formula & symmetry & case & functional & remark & result \\
\hline
Hf₂TiSnS₈ & C2/m & - & rVV10 & - & energy of formation -1.30 eV/atom \\
Gd2Ge2O7 & P1 & Sn substituting for Ge (site 4 of 4), 1 in 8 & GGA-PBEsol & - & lattice constant a 6.740 Å; lattice constant b 6.834 Å; lattice constant c 6.886 Å; mean distance from the doped site to its 4 nearest neighbours 1.961 Å; change in volume per atom 1.291 % \\
Cs₂ZnF₅ & P4/mmm & neutral hydrogen interstitial, pure-element reservoirs, 32-atom supercell & PET-OMAD-S (machine-learned potential) & - & defect formation energy -3.17 eV \\
Sc₂BiSbS₄ & C2 & - & HSEsol & - & density of states within about 0.4 eV of the Fermi level 0.130 states/eV per atom \\
ScFe₃ & R3̄m & aluminum incorporated on the iron sublattice (site 2 of 3), dopant: Al, 2.78% & GGA-PBEsol & - & density of states within about 0.4 eV of the Fermi level 0.966 states/eV per atom; spin polarisation near the Fermi level -3.82 %; net spin moment of the cell 49.79 μB; largest spin moment on one atom 1.875 μB \\
Li₅ReO₆ & C2/m & nickel incorporated on the lithium sublattice (site 1 of 3), 1 out of 20 & r2SCAN meta-GGA & - & lattice constant a 4.998 Å; lattice constant b 8.743 Å; lattice constant c 4.971 Å; mean distance from the doped site to its 6 nearest neighbours 2.072 Å; change in volume per atom 0.326 % \\
Rb₃LaCl₆ & R3̄ & barium incorporated on the lanthanum sublattice, 1 out of 4 & HSE06 hybrid DFT & - & calculated widest gap near the Fermi level 6.083 eV; calculated gap between filled and empty levels 0.225 eV; net spin moment of the cell 1 μB; largest spin moment on one atom 0.141 μB \\
Ba₄SrGaAl₅ & P6̄m2 & neutral vacancy on the aluminum sublattice (3-fold site), 33-atom supercell & r2SCAN meta-GGA & - & mean outward shift of the defect site's first shell of neighbours -0.072 Å; largest shift of a host atom 0.139 Å \\
TaSi2C3 & Cm & - & optB88-vdW & - & density of states within about 0.4 eV of the Fermi level 0.272 states/eV per atom \\
actinium oxybromide & P4/nmm & (100) slab, 10.7 Å slab & HSE12s & doubtful: it includes the strain energy of another functional's geometry & surface energy 0.68 J/m2 \\
H₂MnAsO₅ & C2/c & neutral vacancy on the arsenic sublattice, 36-atom supercell & r2SCAN meta-GGA & not the ground state & net spin moment of the cell 11 μB; largest spin moment on one atom 2.723 μB \\
FeCo₃Ni₈ & P3̄1m & gold incorporated on the nickel sublattice (next to 3 Fe and 9 Ni), 1 out of 24 & r2SCAN meta-GGA & - & substitution energy 0.82 eV \\